First-principles data

PBE predicts that rhombohedral MnZnTe2 (No. 166) has a DOS within ~0.2 eV of E_F of 0.496 states/eV per atom, a mean magnitude of the group velocity on the Fermi surface of 4.982 10⁵ m/s, a spin polarisation near the Fermi level of -0.69 % and a largest single-site spin moment (m_max) of 3.690 μ_B. PBEsol gives MgSiO3 (C2/m) (+2.25% uniaxial strain along [010], other dimensions held) an effective mass of electrons of 0.41 m_e. PBEsol gives RbKCuBr4 (I-4m2) a largest single-site spin moment (m_max) of 0.417 μ_B. PET-OMat-S (machine-learned potential) predicts that orthorhombic ScTiN2 (No. 59) has a formation energy from the elements of -1.87 eV per atom.